At the r2SCAN meta-GGA level, one impact of a neutral 14.3 eV Xe atom on clean Pt(111) (θ_i = 45° from the normal, impact parameters b_1 = 1.53 Å and b_2 = 1.54 Å (both top-layer Pt), T_s = 0 K, at F_max on the projectile) (remark: not checked against measurements; one trajectory, not a mean) shows a potential energy U, with U = 0 for the slab at rest and the projectile infinitely far away of 4.57 eV. At the r2SCAN+rVV10 on r2SCAN geometries level, one impact of a neutral 8 eV He atom on clean W(100) (incident along the normal, on a line that passes 1.86 Å from W at the top and 1.99 Å from W at the top, slab at 0 K, at the moment of the greatest force on the projectile) (remark: not checked against measurements; one trajectory, not a mean) shows a potential energy U, with U = 0 for the slab at rest and the projectile infinitely far away of 6.46 eV. According to r2SCAN+rVV10 on r2SCAN geometries, one impact of a neutral 50 eV Ar atom on (100)-oriented Si slab with a 2×1 reconstruction and every dimer atom singly terminated by Br (incident along the normal, aimed at a point 0.1 Å from the highest atom, which is Br, on a line that passes 0.10 Å from Br 2.1 Å above the top and 0.70 Å from Si at the top, slab at 0 K, at the moment of the greatest force on the projectile) (remark: not checked against measurements; one trajectory, not a mean) has a potential energy U, with U = 0 for the slab at rest and the projectile infinitely far away of 34.82 eV. According to RPBE on r2SCAN geometries, one impact of a neutral 48 eV Ar atom on graphite(0001) surface (incident along the normal, on a line that passes 0.08 Å from C at the top and 1.36 Å from C at the top, slab at 0 K, at the moment of the greatest force on the projectile) (remark: not checked against measurements; one trajectory, not a mean) has a potential energy U, with U = 0 for the slab at rest and the projectile infinitely far away of 22.31 eV.